intermetallic WFe2Ni (space group No. 123) (at p = 5 GPa) was studied in TASK, where its density of states within about 0.2 eV of the Fermi level equals 0.602 states/eV per atom, its mean Fermi velocity equals 3.481 10⁵ m/s, its spin polarisation near the Fermi level equals -9.83 % and its largest spin moment on one atom equals 1.972 μB.
Within r²SCAN+rVV10, intermetallic SrCa2LaRh (space group No. 123) is found to have a density of states within about 0.2 eV of the Fermi level of 0.784 states/eV per atom.
Within MS-B86bl, intermetallic MgAl5 (space group No. 1) is found to have a density of states within about 0.2 eV of the Fermi level of 0.397 states/eV per atom.
Within LDA, 3R-NbS2 (space group R3m) is found to have a density of states within about 0.2 eV of the Fermi level of 0.941 states/eV per atom and a mean Fermi velocity of 2.289 10⁵ m/s.